First-principles data

| crystal | case | method | remark | result |
|---|---|---|---|---|
| monoclinic HfO2 | carbon-for-oxygen substitution adjacent to a lanthanum-for-hafnium substitution, on the O site with 4 Hf neighbours at a mean 2.20 Å, net spin 1 μB at charge -2 and 0 μB at charge -3, in a metastable form at charge -3 | HSE06 + one-dimensional multiphonon theory | the pair isn't bound at some charges; such values missed their lab check badly, and real capture can be far faster | direct multiphonon electron capture cross-section at 300 K, charge state -2 5.7e-21 cm²; direct multiphonon electron capture cross-section at 150 K, charge state -2 1.3e-22 cm²; direct multiphonon electron capture cross-section at 450 K, charge state -2 5e-20 cm²; Cn (300 K, direct multiphonon capture, defect charge q = -2 before capture) 5.3e-14 cm³/s; Ea of the electron capture cross section around 300 K, defect initially in charge state -2 0.14 eV |
| rutile (TiO2) | technetium-for-titanium substitution, net spin 0 μB at charge +3 and 1 μB at charge +2 | HISS + one-dimensional multiphonon theory with HSE06 coupling | depends on the cell's size; other routes probably dominate; such values missed their lab check badly, and real capture can be far faster | direct multiphonon electron capture cross-section at 300 K, charge state +3 1.1e-23 cm² |
| α-quartz SiO2 | carbon-for-silicon substitution adjacent to the oxygen vacancy, net spin 1 μB at charge -1 and 0 μB at charge -2 | HSE06 + one-dimensional multiphonon theory | it has rearranged away from the named sites; the repulsion is overstated; such values missed their lab check badly, and real capture can be far faster | direct multiphonon electron capture cross-section at 300 K, charge state -1 1.1e-22 cm²; direct multiphonon electron capture cross-section at 450 K, charge state -1 2.2e-21 cm²; Cn (300 K, direct multiphonon capture, defect charge q = -1 before capture) 1.8e-15 cm³/s; Ea of the electron capture cross section around 300 K, defect initially in charge state -1 0.22 eV |
| β-Ga2O3 | sulfur-for-oxygen substitution adjacent to the gallium vacancy, on the Ga site with 4 O neighbours at a mean 1.84 Å and the O site with 4 Ga neighbours at a mean 2.01 Å, net spin 1 μB at charge +2 and 0 μB at charge +1, in a metastable form at charge +2 and +1 | DD-r²SCAN + one-dimensional multiphonon theory with HSE06 coupling | it has rearranged away from the named sites; one charge is never the lowest (negative U); the same atoms are lower as another defect; the host also self-traps holes; from an extrapolated curve; the repulsion is overstated; such values missed their lab check badly, and real capture can be far faster | hole-capture cross section of the +1 charge state at 300 K, direct multiphonon process 7.1e-24 cm² |
| 4H-SiC | carbon on the silicon site adjacent to the silicon vacancy, on the hexagonal site of Si and the quasi-cubic site of Si, net spin 2 μB at charge -2 and 1 μB at charge -3 | HSE06 + one-dimensional multiphonon theory | the spin is unsure; from an extrapolated curve; such values missed their lab check badly, and real capture can be far faster | direct multiphonon electron capture cross-section at 300 K, charge state -2 1.8e-20 cm²; direct multiphonon electron capture cross-section at 150 K, charge state -2 1.7e-21 cm²; direct multiphonon electron capture cross-section at 450 K, charge state -2 5.1e-20 cm²; Cn (300 K, direct multiphonon capture, defect charge q = -2 before capture) 3.5e-13 cm³/s; Ea of the electron capture cross section around 300 K, defect initially in charge state -2 0.07 eV |